Computed values

ScGa2BN4 (No. 160), using the ScAl2BN4 cell parameters by r2SCAN => hole mass (harmonic mean over directions) 0.665 m_e